{"formula": "bare TiN (100) substrate", "case": "surface Ti atom (bonded to 5 N, and to Cl of the adsorbate; 0.1 Å below the adsorbate-free surface's top heavy atom) beside intact adsorbed SiMe3Cl, adsorbate coverage of 0.86 per nm²", "xc": "PBEsol ΔSCF on r2SCAN+rVV10 geometries", "remark": "its lab check passed, but had no case like this; at best metastable, as a reacted form is lower", "core-level Ti 2p3/2 binding-energy shift (relative to the substrate's own line) [eV]": 0.07}
{"formula": "amorphous phase of In-Ga-Zn-O with 3:1:2 cation stoichiometry", "case": "O atom (of those within 4 Å) whose 1s level changes most at an O vacancy (charge 0)", "xc": "LAK ΔSCF on r2SCAN geometries", "remark": "not checked against measurements; a learned potential made the glass; some sites may ionize in a larger cell; some sites include a lasting rearrangement of the glass", "core-level O 1s binding-energy shift (relative to its element's mean in the defect-free film, mean over 18 sites) [eV]": -0.05, "core-level O 1s binding-energy shift (relative to its element's mean in the defect-free film, lowest of 18 sites) [eV]": -0.56, "core-level O 1s binding-energy shift (relative to its element's mean in the defect-free film, highest of 18 sites) [eV]": 0.58, "scatter (1σ) of the core-level O 1s binding-energy shift (over 18 sites) [eV]": 0.35, "core-level O 1s binding-energy shift (relative to its element's mean in the defect-free film, mean over the 3 sites where it's bonded to 3 In and 1 Zn) [eV]": -0.33, "core-level O 1s binding-energy shift (relative to its element's mean in the defect-free film, mean over the 3 sites where it's bonded to 1 In, 1 Ga and 2 Zn) [eV]": 0.08}